Computed values

* Ba2SO in C2/m, P2/m ordering, 25% unlike pairs: DFT-LDA (remark: doubtful: it includes the strain energy of another functional's geometry) relative energy E_rel (reference: Pnnm ordering) -41.72 meV per atom